Computed values

According to HSE12+SOC, a film, in (110) orientation, of HfNbSnTi (about 12 Å thick) has a work function of 4.50 eV.
At the mBEEF level, a film, in (010) orientation, of Ag₆Au₂Sb (about 13 Å thick (on the ordered crystal's own axes), with Hg for the outermost Ag) shows a work function of 4.56 eV.